First-principles data

Formula & Space group & Case & Method & Result \\
\hline
AgGaSe₂O₈ & C2/m & S dopant on a Se site, site fraction 1/8 & r²SCAN+D3(BJ) & computed widest gap near the Fermi level 1.994 eV; computed gap between filled and empty levels 1.994 eV \\
Sb4SiSe2S6 & R3m & - & PBEsol & onset of strong absorption (10 per μm) 1.647 eV; reflectance at 589 nm 40.93 %; refractive index at 589 nm 4.417; extinction coefficient at 589 nm 0.753; refractive index at 193 nm 1.260; extinction coefficient at 193 nm 1.842 \\